Simulation summary

At the r2SCAN level, the Ta-Co-Cu-Al compound Ta2CoCuAl4 in R-3m, No. 166 shows a volume of 14.5 Å³/atom.